Calculated properties

rocksalt HRb in Fm-3m, No. 225, neutral missing Rb atom (V_{Rb}), H-rich limit, 32-atom supercell
functional: PBEsol
formation energy: 2.48 eV

Bi2SeTe2 in R3m, No. 160, neutral missing Bi atom (V_{Bi}) (next to 3 Se and 3 Te), 35-atom cell, chemical potentials of the pure elements
functional: PET-OMat-S (machine-learned potential)
remark: doubtful: it includes the strain energy of another functional's geometry
formation energy: 1.63 eV

HfZrO4 in Pc, neutral Cu interstitial, 24-atom cell, from the pure elements
functional: revPBE
remark: doubtful: it includes the strain energy of another functional's geometry
formation energy: 5.20 eV

S2W, neutral missing W atom (V_{W}) in a sheet, S-rich limit, 36-atom supercell
functional: PBE
remark: doubtful: it includes the strain energy of another functional's geometry
formation energy: 4.06 eV

Al3Ga3N5P in P3m1, No. 156, neutral P on the N site (P_{N}) (site 1 of 5), 36-atom cell, chemical potentials of the pure elements
functional: LDA
remark: doubtful: it includes the strain energy of another functional's geometry
formation energy: 2.77 eV

AlCTaTi in P6_3mc, No. 186, neutral missing Ti atom (V_{Ti}), 32-atom cell, chemical potentials of the pure elements
functional: PBE
formation energy: 4.82 eV

Be3Ti in C2/m, No. 12, neutral missing Ti atom (V_{Ti}) (16-fold site), Be-rich limit, 36-atom supercell
functional: PBEsol
formation energy: 2.13 eV

Ge3N4 in P31c, neutral N vacancy (site 4 of 4), 28-atom cell, N-rich
functional: LDA
remark: doubtful: it includes the strain energy of another functional's geometry
formation energy: 3.76 eV